Formula; System; Functional; Remark; Result
EtSH adsorbed on a free sheet of graphene; molecular adsorption, coverage 0.77 nm⁻²; rev-vdW-DF2//r2SCAN+rVV10; not checked against measurements; adsorption energy E_ads (negative = exothermic) -0.31 eV
VCl₂I + Cl⁻ channel of DEA to gaseous VCl₃I; -; CCSD(T)//ωB97X-D3(BJ); "not checked against measurements; some of this molecule's thresholds have a large triples correction"; minimum energy thermochemically required for the reaction at 0 K -0.24 eV